{"formula": "free pair of neutral thallium and bismuth atoms", "case": "lowest electronic state found, relative to the separate atoms", "xc": "scalar-relativistic LDA", "remark": "not checked against measurements", "V(r = 1 Å) [eV]": 436.0, "V(r = 1.1 Å) [eV]": 277.6}
{"formula": "clean TiN(100) surface", "case": "N atom (in C2H6N; bonded to 2 C, and to Ti of the surface) of the adsorbed product of the step Hf(NMe2)4 → Hf(NMe2)3* + NMe2*, coverage 0.86 per nm²", "xc": "PBEsol ΔSCF on r²SCAN+rVV10 geometries", "remark": "its lab check passed, but had no case like this; the program warned about the relaxation's electronic state; the product may have lower forms; the hole is probably overscreened in this small cell", "Fermi-referenced N 1s XPS binding energy calibrated to a single measured peak [eV]": 398.07, "N 1s CLS relative to the substrate component [eV]": 0.64}
{"formula": "a-In–Ga–Zn–O with cation ratio In:Ga:Zn = 4:1:1", "case": "H atom (neighbours In at 1.86 Å (which has 4 O), In at 1.90 Å (5 O); nearest O at 2.69 and 2.78 Å) at an O vacancy holding one H (charge +1; as H on metal; the missing O was bonded to 2 In and 1 Ga; nearest metals In at 2.0 Å, In at 2.2 Å, Ga at 2.9 Å, In at 3.3 Å and In at 3.9 Å)", "xc": "HSE06 on r²SCAN geometries", "remark": "such values missed their lab check, which had only other elements; a learned potential made the glass; includes a lasting rearrangement of the glass", "²H C_Q [MHz]": 0.080, "quadrupolar asymmetry parameter ηQ": 0.02}
{"formula": "amorphous SiO2 with 4.1 OH/nm²", "case": "reaction O-[C3H9Si]* + Hf(MeCp)2Me(OMe) → O-Hf(MeCp)2(OMe)* + [C3H9Si]Me (Hf(MeCp)2Me(OMe) = methoxo(methyl)bis(methylcyclopentadienyl)hafnium) at a full inhibitor layer of (dimethylamino)trimethylsilane (bound by SiMe3(NMe2) + H* → SiC3H9* + C2H7N; 2.8 per nm²), 1.45 nm² cell, gas at 10 Pa", "xc": "transition-state theory on optB88-vdW//r²SCAN+rVV10", "remark": "not checked against measurements; from a constrained structure, not a true saddle; one patch of a glass that a learned potential made; the slab has a lower form; with estimated vibrations", "log k (base 10, k in s⁻¹) for the surface reaction from the adsorbed state at 250 °C": -25.2}